Y2C (Cmcm) was studied in HSE06 hybrid DFT (remark: doubtful: it includes the strain energy of another functional's geometry), where its energy difference ΔE with respect to the R-3m phase equals 91.57 meV/atom.
As$_2$SSc$_3$ (Immm, orthorhombic) (under biaxial strain of -2% in the (100) plane) was studied in r2SCAN meta-GGA, where its elastic strain energy equals 10.29 meV/atom and its average in-plane normal stress (+ tensile, − compressive) equals -4.344 GPa.
Within r²SCAN+SOC, N$_2$SiTi$_3$ (P6$_3$/mmc, hexagonal) is found to have a computed electronic band gap of 0.00 eV.
Al$_5$In (Pmmm, orthorhombic) was studied in DFT (PBEsol) (remark: doubtful), where its DOS within ~0.2 eV of E$_F$ equals 0.387 states/eV per atom.
Within r²SCAN+rVV10+SOC, MgSnTe$_4$Zn$_2$ (I-4, tetragonal) is found to have a formation enthalpy of -0.44 eV per atom.
Within HSE06 hybrid DFT, KNbO$_3$ (potassium niobate) (P4mm, tetragonal) (-2% uniaxial strain parallel to [001]) is found to have a computed electronic band gap of 2.93 eV.
Within HSEsol, Ag2InSnSb2 (R3m) (-0.75% uniaxial strain along [0001]) is found to have an atomic volume of 24.8 Å³ per atom.
Within r2SCAN meta-GGA, AuBi$_2$K$_4$Rb (R-3m, rhombohedral) (remark: doubtful) is found to have a static relative permittivity of 14.0.
Within r²SCAN+D3(BJ), VS$_2$ (vanadium disulfide) (R-3m, rhombohedral) (under biaxial strain of -0.8% in the (0001) plane) is found to have a frequency of the lowest Γ-point optical mode (negative values denote imaginary frequencies) of 211.5 cm⁻¹.
Within HSE06 hybrid DFT, ordered Al$_{0.25}$Ga$_{0.75}$P (P3m1, trigonal) (shear strain of +3.6% between the [0001] and [1-100] directions) is found to have an average nearest-neighbour interatomic distance of 2.358 angstrom, a shortest bond length from Ga to its first coordination sphere of 2.356 angstrom and a distance from gallium to the furthest atom in its first coordination sphere of 2.377 angstrom.
NNiSnSr (P4/nmm, tetragonal) was studied in DFT-LDA (remark: doubtful: it includes the strain energy of another functional's geometry), where its formation enthalpy equals -0.55 eV per atom.
Al$_3$C$_2$NTi$_6$ (Cm, monoclinic) (under biaxial strain of +2.4% in the (010) plane) was studied in DFT (PBEsol), where its atomic volume equals 13.9 Å³ per atom.